Simulation summary

| formula | system | functional | remark | site-to-site scatter (1σ) in formation energy at the VBM, charge +2 [eV] |
|---|---|---|---|---|
| self-trapped holes (a peroxide at charge +2) in amorphous Ga-Zn oxide (Ga:Zn = 2:1) | Fermi level at the conduction band minimum, against the perfect film | HISS | a learned potential made the glass; not checked against measurements, and a related check on crystals missed | 0.36 |